Computed values

- Ru (10-12) GB + S interstitial (site #1): r2SCAN (CP2K, on a learned potential's structure, mesh ang: 28, transmission mesh ang: 130) specific resistance 0.949 fΩ m²
- oxygen on a monolayer of Rh on Pt(111) at +7% strain: the mean of r2SCAN and BEEF-vdW O adsorption energy at 1/4 ML -2.63 eV, O adsorption energy from 1/4 to 1/2 ML -2.10 eV, O adsorption energy from 1/2 to 1 ML -1.75 eV, change in work function at 1/4 ML 0.29 eV, upright O vibration at 1/4 ML 340 cm⁻¹, energy of swapping the top two layers under oxygen 0.20 eV/atom
- atomic oxygen on the Pt–Pt–Zn(0001) surface strained by +4%: BEEF-vdW (Quantum ESPRESSO, free layers: 3, k points: 12, layers: 7) O adsorption energy at 1/4 ML -0.87 eV
- gallium impurity occupying silicon site 3 in plane 2, surrounded by 4 Si, at an amorphous Zr0.50Si0.50 contact on silicon (sample 1): r2SCAN meta-GGA volume added by the dopant -0.987 Å³, energy left once the dopant is taken out 0.00068 eV, volume change left once the dopant is taken out, in size 0.14 Å³
- oxygen on a +2% strained iridium (111) surface with a layer of technetium just beneath the top atomic layer: the mean of r2SCAN and BEEF-vdW O adsorption energy at 1/4 ML -1.68 eV, upright O vibration at 1/4 ML 472 cm⁻¹, energy of swapping the top two layers under oxygen -0.43 eV/atom
- oxygen adsorbed on Rh(111) after dosing 10 L O2 at 450 K: r2SCAN (VASP) adsorption energy of the last O atoms -2.11 eV, mean O adsorption energy -2.10 eV
- a Σ27(115) grain boundary in Cu with S for its tight atom: r2SCAN (VASP, on a learned potential's structure, cutoff ev: 450, mesh ang: 32) segregation energy per defect -0.5 eV
- Mg hopping along O-Sn(for Si⁴⁺)-O at a Si(110)/SiO2 interface, model B (around 20: Si-O-Si 138° and 142°): HSE06 hybrid DFT formation energy relative to the atom in crystalline Si -5.94 eV
- Si0.5Ge0.5 contacted by amorphous Ti0.33(Si,Ge)0.67 (sample 3) with As in place of Ge at site 3 of plane 2 (neighboring atoms: 1 Ge, 3 Si): r2SCAN (VASP, unrelaxed, k points: 4) segregation energy from the bulk -0.66 eV, shift of the electron barrier -0.610 eV
- Sn_Si defect coordinated to 4 Ti and 2 Si at site 3 in plane 1 of Si/a-Ti0.50Si0.50 junction sample 7: r2SCAN (VASP, unrelaxed, k points: 4, spin orbit: False) segregation energy from the bulk -0.18 eV, shift of the electron barrier -0.016 eV
- S for Si in plane 2 (site 2, with 2 Ti and 3 Si as neighbours) at a contact of amorphous Ti0.50Si0.50 on Si, sample 14: HSE06 + spin-orbit coupling segregation energy from the bulk -2.53 eV, shift of the electron barrier 0.440 eV
- sulfur diffusion via the Si²⁺–O–Si⁴⁺ bridge (across site 27, ∠Si–O–Si = 149°) in Si(110)/SiO2 interface model A: HSE06 hybrid DFT migration barrier 1.42 eV